Formula; Space group; Method; Remark; Result
monoclinic AcK2NdO4; P2/m, monoclinic; HSE06; 4f levels left out; "computed lowest direct bandgap 4.79 eV; computed electronic band gap Eg with SOC included 4.45 eV; computed smallest same-k valence-to-conduction gap with SOC 4.56 eV"
tetragonal CoTe4Y5; I4/m, tetragonal; HSE06; -; "computed lowest direct bandgap 0.59 eV; computed electronic band gap Eg with SOC included 0.49 eV"
orthorhombic C11H10Cl2N2O9; P2_12_12, orthorhombic; HSE06; -; "computed lowest direct bandgap 4.47 eV; computed electronic band gap Eg with SOC included 4.45 eV"
cubic CoF8Li6; Fm-3m, cubic; HSE06; -; computed lowest direct bandgap 5.04 eV